First-principles data

Q: What does r²SCAN give for La3(BO3)S3 in P-1?
A: The La RMS displacement per axis at 298 K is 0.081 Å, the B RMS displacement per axis at 298 K is 0.084 Å, the O RMS displacement per axis at 298 K is 0.101 Å and the S RMS displacement per axis at 298 K is 0.090 Å.

Task: estimate the r²SCAN+U result for MgFeGaO4 in Imma.
Answer: E_above_hull 38 meV per atom and density 4.78 g/cc